Simulation summary

Task: estimate the HSE06 result for the Ta-Mo-Pt compound Ta4Mo3Pt (space group Pmmm).
Answer: DOS within ~0.4 eV of EF 0.442 states/eV per atom and ω_max(Γ) of the simulation cell 261.2 1/cm

Task: estimate the HSE06 result for Pt2B (space group I4/mcm) (on the lattice of Co2B).
Answer: DOS within ~0.4 eV of EF 0.236 states/eV per atom and ω_max(Γ) of the simulation cell 681.2 1/cm

Q: What does SG4 give for AgGeSiAs3 (space group P1)?
A: The DOS within ~0.4 eV of EF is 0.188 states/eV per atom.

Q: What does AM05 give for magnesium tantalum aluminum boride (Mg2TaAlB8) (space group P6/mmm)?
A: The DOS within ~0.4 eV of EF is 0.151 states/eV per atom.

Task: estimate the PBEsol result for zirconium vanadium nitride (ZrV5N6) (space group P-3m1).
Answer: DOS within ~0.4 eV of EF 0.751 states/eV per atom, G_VRH 159.9 GPa, E_VRH 411.9 GPa, c11 516.3 GPa, c12 210.5 GPa and c13 242.8 GPa

Task: estimate the LDA result for lanthanum iron carbide (LaFe2C2) (space group Fmmm).
Answer: DOS within ~0.4 eV of EF 0.704 states/eV per atom

Task: estimate the vdW-DF-C09 result for the Sc-Ti-Co compound ScTiCo2 (space group I4/mmm).
Answer: DOS within ~0.4 eV of EF 0.834 states/eV per atom, spin polarisation in the vicinity of the Fermi level 10.16 % and max. atomic spin moment ms 0.562 Bohr magnetons

Task: estimate the PBEsol result for the Ru-Rh-In-Ga compound RuRh2In2Ga (space group I4/mmm).
Answer: DOS within ~0.4 eV of EF 0.403 states/eV per atom, G_VRH 73.65 GPa, E_VRH 195.6 GPa, ω_max(Γ) of the simulation cell 235.1 1/cm, energy relative to the composition-weighted average of RuRh2Ga3 and RuRh2In3 in their P4/mmm forms 41.54 meV atom⁻¹ and isotropic Poisson ratio (VRH) 0.328

Task: estimate the vdW-DF3-opt2 result for Hf2MoPd (space group Cmmm).
Answer: DOS within ~0.4 eV of EF 0.675 states/eV per atom

Q: What does PBEsol give for the Ta-Ir-Cu-Au compound Ta3Ir6CuAu2 (space group Immm)?
A: The DOS within ~0.4 eV of EF is 0.619 states/eV per atom, the G_VRH is 131.2 GPa, the E_VRH is 342.9 GPa, the ω_max(Γ) of the simulation cell is 198.8 1/cm, the energy relative to the composition-weighted average of TaIr2Cu and TaIr2Au in their I4/mmm forms is 1.127 meV atom⁻¹ and the isotropic Poisson ratio (VRH) is 0.306.

Q: What does r²SCAN+SOC give for tungsten titanium molybdenum telluride (W2TiMoTe8) (space group P-6m2) (+1.5% uniaxial strain along [11-20])?
A: The DOS within ~0.4 eV of EF is 0.217 states/eV per atom.

Task: estimate the AM05 result for Pt4Rh6LiAu (space group I4/mmm).
Answer: DOS within ~0.4 eV of EF 1.379 states/eV per atom

Task: estimate the PBEsol result for AgPS (space group Pnma).
Answer: DOS within ~0.4 eV of EF 0.072 states/eV per atom, G_VRH 21.00 GPa, E_VRH 57.00 GPa, isotropic Poisson ratio (VRH) 0.357, polycrystalline longitudinal elastic wave velocity vl 4.480 km/s and polycrystalline transverse sound velocity 2.111 km/s

Q: What does r²SCAN+SOC give for niobium tungsten oxide (Nb3WO8) (space group Pm-3m) (+2.4% uniaxial strain along [111], other dimensions held)?
A: The DOS within ~0.4 eV of EF is 1.108 states/eV per atom, the strain energy per atom is 6.235 meV atom⁻¹ and the uniaxial normal stress (compression negative) is 8.296 GPa.

Q: What does MS-PBEl give for LaPd2As2 (space group Fmmm)?
A: The DOS within ~0.4 eV of EF is 0.350 states/eV per atom.

Q: What does HSE06 give for the Zr-Zn-Ag-In compound Zr2ZnAgIn2 (space group P-6m2)?
A: The DOS within ~0.4 eV of EF is 0.419 states/eV per atom.

Q: What does AM05 give for Ti3MoCu2 (space group P4/mmm)?
A: The DOS within ~0.4 eV of EF is 1.126 states/eV per atom.

Q: What does r2SCAN give for the Ta-Pd-Zn compound Ta3PdZn2 (space group P4/mmm)?
A: The DOS within ~0.4 eV of EF is 0.799 states/eV per atom and the ω_max(Γ) of the simulation cell is 215.2 1/cm.

Q: What does TPSS give for manganese mercury sulfide (Mn5Hg3S8) (space group P3m1) (remark: not the ground state)?
A: The DOS within ~0.4 eV of EF is 0.062 states/eV per atom, the spin polarisation in the vicinity of the Fermi level is 23.78 % and the max. atomic spin moment ms is 4.372 Bohr magnetons.

Q: What does HSE06 give for BaNbP2O8 (space group C2/m) (+0.75% uniaxial strain along [100]) (remark: doubtful: a missing or small moment may come from starting with too little spin, or none)?
A: The DOS within ~0.4 eV of EF is 0.168 states/eV per atom.

Task: estimate the r2SCAN result for MgLa2TlN (space group P4/mmm).
Answer: DOS within ~0.4 eV of EF 0.365 states/eV per atom

Task: estimate the PBEsol+SOC result for zirconium aluminum gallium nitride (Zr6AlGa2N3) (space group C2/m).
Answer: DOS within ~0.4 eV of EF 0.375 states/eV per atom

Task: estimate the rev-vdW-DF2 result for Ba6InGaO10 (space group I-42m) (+3% biaxial strain in the (001) plane).
Answer: DOS within ~0.4 eV of EF 1.106 states/eV per atom

Q: What does HSEsol+SOC give for lanthanum nickel zinc carbide (La2NiZnC) (space group P4/mmm)?
A: The DOS within ~0.4 eV of EF is 0.644 states/eV per atom.

Task: estimate the PBEsol result for ordered LaY2Sn0.5Si0.5C (space group I4/mmm).
Answer: DOS within ~0.4 eV of EF 0.472 states/eV per atom, G_VRH 55.26 GPa, E_VRH 134.9 GPa, ω_max(Γ) of the simulation cell 468.2 1/cm, isotropic Poisson ratio (VRH) 0.220 and polycrystalline longitudinal elastic wave velocity vl 5.230 km/s

Task: estimate the HSE03+SOC result for ruthenium tungsten nitride (RuW2N3) (space group R32).
Answer: DOS within ~0.4 eV of EF 0.433 states/eV per atom

Q: What does r²SCAN+rVV10 give for the Ca-Y-Lu-Rh compound Ca3YLu2Rh6 (space group Cmmm)?
A: The DOS within ~0.4 eV of EF is 0.356 states/eV per atom.

Task: estimate the PBEsol result for the Y-Zn-Al-Ga compound Y6Zn3AlGa2 (space group Immm) (+3.6% uniaxial strain along [001]).
Answer: DOS within ~0.4 eV of EF 0.655 states/eV per atom, strain energy per atom 9.417 meV atom⁻¹ and uniaxial normal stress (compression negative) 3.804 GPa

Task: estimate the v2-sregTM result for Sn7Ge4Si (space group P3m1) (+0.8% biaxial strain in the (0001) plane).
Answer: DOS within ~0.4 eV of EF 0.106 states/eV per atom

Task: estimate the HSE06 result for NbNiB4 (space group Cmmm).
Answer: DOS within ~0.4 eV of EF 0.268 states/eV per atom

Task: estimate the HSE06 result for TiTa3 (space group C2/m).
Answer: DOS within ~0.4 eV of EF 1.238 states/eV per atom and ω_max(Γ) of the simulation cell 230.2 1/cm

Task: estimate the WC result for Pd4SiGe (space group Imma).
Answer: DOS within ~0.4 eV of EF 0.199 states/eV per atom